Within HSE06 ΔSCF on r2SCAN+rVV10 geometries, a Cl atom (bonded to Si of the surface) of reacted SiH2Cl2 (split into ClH2Si (on N) and Cl (on Si)) on bare β-Si3N4(10-10) (coverage 0.76 per nm²) (remark: its lab check passed, but had no case like this; other products may be lower) is found to have a BE(Cl 2p3/2) relative to E<sub>vac</sub> of the surface prior to adsorption (single-line experimental calibration) of 205.39 eV.
Within PBEsol ΔSCF on r2SCAN+rVV10 geometries, a Cl atom (bonded to Ge) of intact adsorbed GeCl4 on bare NiSi (010) substrate (Pnma axes, b < a, c) (surface concentration Γ = 0.89 nm⁻²) (remark: its lab check passed, but had no case like this; the thin slab distorts; the surface is metastable, as it has a lower form; partly dissociated, with a bond stretched by over 18%; at best metastable, as a reacted form is lower; a charge-transfer final state, so the main line may lie higher) is found to have a Cl 2p3/2 binding energy (referenced to the Fermi level, calibrated to one measured line) of 198.64 eV.